DFT results

Crystal; Space group; Functional; G_Hill [GPa]; Modulus of elasticity (Hill average) [GPa]; C11 [GPa]; C12 [GPa]; C13 [GPa]
SrSnF6; R-3; SG4; 11.86; 21.03; 21.25; -12.04; 4.94